At the DFT (LDA) level, a neutral vacancy on the aluminum sublattice (site 4 of 4) in ordered Sc0.25Ga0.125Al0.625N (Cm, monoclinic) (vs. pure elements, 64 atoms/cell) (remark: doubtful: it includes the strain energy of another functional's geometry) shows a formation energy of 9.70 eV.
According to MS-B86bl, ordered Hf0.5Ti1.5NiSi2 (Amm2, orthorhombic) has a formation energy of -0.73 eV/atom.
According to DFT-PBEsol, Co4Ni3Ru (Pmm2, orthorhombic) has a magnetic moment of 0.90 μB/atom.
At the DFT (r2SCAN) level, Mn4AlSnC2 (P-6m2) (remark: not the ground state; doubtful) shows a shear modulus (Hill average) of 61.92 GPa, a Young's modulus (Hill average) of 155.0 GPa, an elastic constant C11 of 193.5 GPa, an elastic constant C12 of 49.00 GPa, an elastic constant C13 of 64.66 GPa and an elastic constant C33 of 191.4 GPa.